CuNi3Al6 (Amm2) by GGA-PBEsol (remark: doubtful: the cell and its end members may not have kept one structure) → excess enthalpy over a mechanical mixture of I4/mmm Ni2Al3 and I4/mmm Cu2Al3 9.052 meV atom⁻¹
(100)-oriented NiAlNO surface (P4/nmm), 5.3-Å-thick slab by GGA-PBEsol → average distance from each atom to its closest neighbor 1.864 Å, vertical distance between the film's topmost and bottommost nuclei 3.842 Å, shortest nearest-neighbor distance 1.841 Å
(11-20)-oriented Ga3B2P3Sb2 surface (R3m), 5.6-Å-thick slab by HSE06 hybrid DFT → ionization potential (IP) 5.2 eV
(100)-oriented BeAg2SnSe4 surface (I-4), 14.7-Å-thick slab by r2SCAN meta-GGA → average distance from each atom to its closest neighbor 2.382 Å, vertical distance between the film's topmost and bottommost nuclei 15.19 Å, shortest nearest-neighbor distance 2.189 Å
(010)-oriented CaAl2O4 surface (P21/m), 3.8-Å-thick slab by r2SCAN meta-GGA → ionization potential (IP) 5.6 eV
BaAg3In4 (P4/mmm), neutral vacant Ag site (VAg) (5-fold site), 32-atom supercell by r2SCAN meta-GGA → avg. 1NN radial relaxation around the defect (+ outward, − inward) -0.017 Å, greatest distance moved by any host atom 0.335 Å
Co6Ga5Ge (Cmmm), neutral vacant Co site (VCo) (next to 6 Co, 6 Ga and 2 Ge), 36-atom simulation cell, with respect to the elemental phases by GGA-PBEsol → E_form 0.2 eV
(010)-oriented Si3C2Ge surface (Cm), 9.3-Å-thick slab by HSE06 hybrid DFT → WF 4.5 eV